{"formula": "diffusive transport of titanium along the Σ3[1-10](112) symmetric tilt GB in tungsten (bcc)", "xc": "RPBE", "remark": "the same calculation in r2SCAN missed its lab check", "ΔE_sub of Ti relative to the most stable Ti state there [eV]": 0.00, "excess energy of the Ti_W–V_W defect complex over the most favorable Ti state there [eV]": 2.82}